Within r2SCAN+U, scheelite-type BaMoO4 is found to have an interstitial lithium storage capacity of 88 mAh/g.